DFT results

[HSE06@PBE] h-magnesium monoxide(11-20) slab in P63/mmc, 5.3 Å film: calculated band gap = 4.49 eV; vs expt.: bulk MgO (rocksalt, Fm-3m): band gap = 7.77 eV (300 K)